Computed values

compound & case & functional & mean bond length ⟨Se–OH⟩ [Å] & average number of solute–outer water hydrogen bonds with the solute as donor & average hydrogen-bond number ⟨NHB⟩ (donor: outer waters, acceptor: solute) \\
\hline
[Se(OH)3]+ (solvent: water) & trigonal pyramidal, singlet & B3LYP-D4/C-PCM with 12 explicit outer waters & 1.733 & 3 & 1.5 \\